DFT results

Formula & Symmetry & Case & observed & Method & Result \\
\hline
Tl4ZrTe4 & R-3 & - & - & r2SCAN+rVV10 & density 8.00 g/cc; atomisation energy per atom 3.42 eV/atom \\
RePt4 & I4/m & - & - & DFT (r2SCAN) & density 21.40 g/cc; formation energy with respect to competing phases 5 meV per atom; atomisation energy per atom 6.11 eV/atom; D(E_F) 0.60 per eV per atom \\
Np16Zr16C31 (neptunium zirconium carbide) & No. 160 & spin polarization neglected & - & DFT (r2SCAN) & density 10.73 g/cc; atomisation energy per atom 6.64 eV/atom; D(E_F) 1.633 per eV per atom \\
intermetallic TiCu6Ga6 & No. 71 & - & - & DFT (r2SCAN) & density 7.95 g/cc; formation energy with respect to competing phases 6 meV per atom; atomisation energy per atom 3.67 eV/atom; D(E_F) 0.24 per eV per atom \\
Al2SbAsO8 & No. 3 & - & - & r2SCAN+rVV10 & density 5.60 g/cc; formation energy with respect to competing phases 32 meV per atom; atomisation energy per atom 5.29 eV/atom \\
AgLiSiTe3 & No. 9 & - & - & r2SCAN+rVV10 & density 4.96 g/cc; formation energy with respect to competing phases 27 meV per atom; atomisation energy per atom 3.19 eV/atom \\
LiAsO3 (lithium metaarsenate) & No. 52 & - & LiAsO3 (C2/c): density 3.66 g/cm³ (single crystal, pycnometry) & r2SCAN+rVV10 & density 4.86 g/cc; formation energy with respect to competing phases 37 meV per atom; atomisation energy per atom 4.38 eV/atom \\
intermetallic MgTiRuPt & No. 216 & - & - & DFT (r2SCAN) & density 10.36 g/cc; formation energy with respect to competing phases 105 meV per atom; atomisation energy per atom 5.36 eV/atom; D(E_F) 0.07 per eV per atom \\
Mn2AlN3 & Cm & - & - & r2SCAN+rVV10 & density 5.07 g/cc; atomisation energy per atom 5.05 eV/atom \\
Hf5In2H4 (hafnium indium hydride) & No. 139 & - & - & DFT (r2SCAN) & density 11.20 g/cc; formation energy with respect to competing phases 91 meV per atom; atomisation energy per atom 4.50 eV/atom; D(E_F) 0.57 per eV per atom \\
Hf3GaPbB3 (hafnium gallium lead boride) & No. 150 & - & - & DFT (r2SCAN) & density 11.69 g/cc; formation energy with respect to competing phases 70 meV per atom; atomisation energy per atom 6.12 eV/atom; D(E_F) 0.22 per eV per atom \\
Nb6Si7As5 & P4mm & - & - & DFT (r2SCAN) & density 6.47 g/cc; formation energy with respect to competing phases 19 meV per atom; atomisation energy per atom 5.36 eV/atom; D(E_F) 0.26 per eV per atom \\
MoRe16OsAs42 (molybdenum rhenium osmium arsenide) & No. 8 & - & - & r2SCAN+rVV10 & density 10.52 g/cc; formation energy with respect to competing phases 20 meV per atom; atomisation energy per atom 4.58 eV/atom; D(E_F) 0.34 per eV per atom \\
TcAlGe (technetium aluminum germanide) & No. 15 & - & - & DFT (r2SCAN) & density 7.71 g/cc; atomisation energy per atom 4.95 eV/atom \\
intermetallic Zr2ZnGa5 & No. 139 & - & - & DFT (r2SCAN) & density 7.37 g/cc; formation energy with respect to competing phases 5 meV per atom; atomisation energy per atom 3.90 eV/atom; D(E_F) 0.22 per eV per atom \\
CdBeTe2 (cadmium beryllium telluride) & No. 115 & - & - & r2SCAN+rVV10 & density 5.57 g/cc; atomisation energy per atom 2.99 eV/atom \\
Fe3TiN4 (iron titanium nitride) & No. 166 & - & - & OFR2 & density 6.65 g/cc; D(E_F) 0.40 per eV per atom \\
intermetallic NaMgBi & No. 189 & - & - & DFT (r2SCAN) & density 5.14 g/cc; formation energy with respect to competing phases 79 meV per atom; atomisation energy per atom 2.15 eV/atom; D(E_F) 0.04 per eV per atom \\
Sc6Nb2C7 (scandium niobium carbide) & No. 5 & - & - & DFT (r2SCAN) & density 4.63 g/cc; formation energy with respect to competing phases 185 meV per atom; atomisation energy per atom 6.53 eV/atom; D(E_F) 0.40 per eV per atom \\
CsPt2Te3 (cesium platinum telluride) & No. 166 & - & - & r2SCAN+rVV10 & density 7.72 g/cc; formation energy with respect to competing phases -35 meV per atom; atomisation energy per atom 4.10 eV/atom \\
Co3O4 (cobalt(II,III) oxide) & No. 12 & - & Co3O4 (spinel, Fd-3m): density 6.07 g/cm³ & r2SCAN+U+rVV10 & density 5.11 g/cc \\
Hg3(BO3)2 & R-3c & - & - & DFT (r2SCAN) & density 7.77 g/cc; formation energy with respect to competing phases -21 meV per atom; atomisation energy per atom 4.22 eV/atom \\
W4Co4B3C & Pm & - & - & DFT (r2SCAN) & density 14.08 g/cc; formation energy with respect to competing phases 101 meV per atom; atomisation energy per atom 6.62 eV/atom; D(E_F) 0.50 per eV per atom \\
Al2Si4O12 & No. 2 & - & - & r2SCAN+rVV10 & density 2.77 g/cc; formation energy with respect to competing phases 82 meV per atom; atomisation energy per atom 6.29 eV/atom \\
Ti3Si (titanium silicide) & No. 221 & - & - & DFT (r2SCAN) & density 4.59 g/cc; formation energy with respect to competing phases 97 meV per atom; atomisation energy per atom 5.12 eV/atom; D(E_F) 0.84 per eV per atom \\
stannite-type CoCu2SiS4 & - & - & density 3.96 g/cm³ (tetragonal, calculated from X-ray cell) & r2SCAN+rVV10 & density 4.09 g/cc; formation energy with respect to competing phases -7 meV per atom; atomisation energy per atom 4.36 eV/atom \\
La27As26I & Pm-3m & - & - & r2SCAN+rVV10 & density 6.88 g/cc; formation energy with respect to competing phases 367 meV per atom; atomisation energy per atom 5.07 eV/atom; D(E_F) 0.28 per eV per atom \\
Pt11Ge6 (platinum germanide) & No. 21 & - & - & DFT (r2SCAN) & density 14.60 g/cc; formation energy with respect to competing phases 50 meV per atom; atomisation energy per atom 5.43 eV/atom; D(E_F) 0.34 per eV per atom \\
Na2BiNbO6 (sodium bismuth niobium oxide) & No. 146 & - & - & DFT (r2SCAN) & density 5.42 g/cc; formation energy with respect to competing phases 45 meV per atom; atomisation energy per atom 4.76 eV/atom \\
MoZr3Si4O16 & No. 115 & spin polarization neglected & - & DFT (r2SCAN) & density 4.71 g/cc; atomisation energy per atom 6.69 eV/atom \\
NaGaSi2O6 & Pbca & - & - & DFT (r2SCAN) & density 3.90 g/cc; formation energy with respect to competing phases 7 meV per atom; atomisation energy per atom 5.72 eV/atom \\
In5N4 (indium nitride) & No. 166 & - & - & r2SCAN+rVV10 & density 6.81 g/cc; formation energy with respect to competing phases 92 meV per atom; atomisation energy per atom 3.64 eV/atom; D(E_F) 0.29 per eV per atom \\